{"compound": "clean TiN(100)", "system": "surface Ti atom (bonded to 5 N, and to Cl of the adsorbate; 0.1 Å above the adsorbate-free surface's top heavy atom; one of 2 alike) beside reacted SOCl2 (split into OS (on Ti) and 2 × Cl (on Ti)), coverage 0.86 per nm²", "method": "RPBE ΔSCF on r2SCAN+rVV10 geometries", "remark": "its lab check passed, but had no case like this; its calibration, in a metal, may not carry over; other products may be lower", "Ti 2p3/2 binding energy (referenced to the Fermi level, calibrated to one measured line) [eV]": 455.26}
{"compound": "fluorinated wurtzite-phase ZnO(10-10) carrying 11.9 F/nm²", "system": "Ti atom (in Cl3Ti; bonded to 3 Cl, and to O and F of the surface) of reacted TiCl4 (split into Cl3Ti (on F, O and Zn) and Cl (on Zn)), coverage 0.75 per nm²", "method": "PBEsol ΔSCF on r2SCAN+rVV10 geometries", "remark": "its lab check passed, but had no case like this; the surface is metastable, as it has a lower form; its calibration, in a metal, may not carry over; other products may be lower; less sure, as electrons probably drifted into a level that the hole pulls down; less sure for a transition metal in a compound", "Ti 2p3/2 binding energy (referenced to the vacuum level of the adsorbate-free surface, calibrated to one measured line) [eV]": 464.31}
{"compound": "Ti3AlC(001)/monoclinic HfO2(001)/Ti3AlC(001)", "system": "Ti atom (bonded to 1 N at 2.08 Å, 1 O at 2.47 Å and 4 Al at 2.73 to 3.03 Å; bonded to the added N; in the electrode's outer plane) at N on C's site (2.1 Å into the electrode from the electrode's outer plane) in a stack", "method": "r2SCAN ΔSCF", "remark": "atoms' shifts narrowly missed their lab check; one small model of the interface; the stack's own moments are left out", "Ti 2p3/2 BE (vs. EF, calibrated to one measured line) [eV]": 454.37, "Ti 2p XPS peak shift on the binding-energy scale, measured from the mean position inside the defect-free electrode [eV]": 0.19}
{"compound": "clean Ti(0001)", "system": "surface Ti atom (bonded to H and 9 Ti, and to N and C of the adsorbate; 0.1 Å above the adsorbate-free surface's top heavy atom) beside reacted SiMe2(NMe2)2 (split into C4H10NSi (on Ti), 2 × H (on Ti) and C2H6N (on Ti)), coverage 0.84 per nm²", "method": "r2SCAN ΔSCF on r2SCAN+rVV10 geometries", "remark": "its lab check passed, but had no case like this; other products may be lower", "Ti 2p3/2 binding energy (referenced to the Fermi level, calibrated to one measured line) [eV]": 453.84, "ΔEB(Ti 2p3/2) relative to the substrate line [eV]": 0.11, "initial-state component of the Ti 2p3/2 binding energy shift with respect to the substrate line [eV]": 0.23, "Ti 2p3/2 XPS shift due to final-state effects, measured from the substrate's own peak [eV]": -0.12}